Relaxed structures from a DFT study of the gas-phase oxidative addition Mo(CH2CHCHCH2)2 + NH3 → MoH(CH2CHCHCH2)2(NH2)

They can include metastable forms and fragments. Learned potentials proposed many of the starting structures.

A free molecule (8 C, 15 H, 1 Mo and 1 N atoms, singlet), relaxed in ωB97X-D3(BJ):
25
pbc="F F F"
Mo -0.269 0.056 -0.214
C 1.639 1.114 0.195
H 1.74 1.813 -0.643
H 2.556 0.571 0.435
C 0.778 1.455 1.282
H 1.021 1.169 2.308
C -0.5 1.97 1.001
H -1.227 2.059 1.811
C -0.86 2.185 -0.367
H -0.143 2.68 -1.03
H -1.907 2.43 -0.569
C 1.074 -1.611 -0.918
H 1.365 -1.578 -1.972
H 1.911 -1.735 -0.228
C -0.194 -2.178 -0.606
H -0.861 -2.596 -1.364
C -0.668 -1.989 0.71
H -1.677 -2.304 0.983
C 0.188 -1.264 1.595
H -0.23 -0.986 2.566
H 1.256 -1.506 1.617
H -1.687 -0.009 0.687
N -0.946 0.092 -2.068
H -0.933 -0.697 -2.701
H -1.427 0.86 -2.509

The reactants' complex (8 C, 15 H, 1 Mo and 1 N atoms, triplet), relaxed in ωB97X-D3(BJ):
25
pbc="F F F"
Mo -0.062 0.015 -0.102
C -1.71 -1.449 0.32
H -1.778 -2.2 -0.48
H -2.687 -1.121 0.692
C -0.675 -1.604 1.308
H -0.853 -1.369 2.362
C 0.647 -1.88 0.887
H 1.452 -1.829 1.629
C 0.95 -1.985 -0.507
H 2.007 -2.055 -0.782
H 0.276 -2.561 -1.153
C -0.745 1.913 0.96
H -0.758 2.716 0.212
H -1.602 1.92 1.64
C 0.51 1.493 1.5
H 0.585 1.155 2.538
C 1.615 1.284 0.641
H 2.515 0.811 1.046
C 1.461 1.52 -0.771
H 0.979 2.455 -1.09
H 2.31 1.232 -1.402
N -1.006 0.339 -2.12
H -0.305 0.203 -2.841
H -1.78 -0.293 -2.29
H -1.346 1.292 -2.196
